r2SCAN gives BaSrGe2O6 [No. 123] an E_f of -2.37 eV per atom.
PBEsol predicts that ZrTaTi2Si4 [No. 25] has an E_f of -0.53 eV per atom.
vdW-DF-cx predicts that Pb3Hg2Te5 [No. 12] has an E_f of -0.27 eV per atom.
PBE predicts that MoP [P-6m2] has an E_f of -0.68 eV per atom.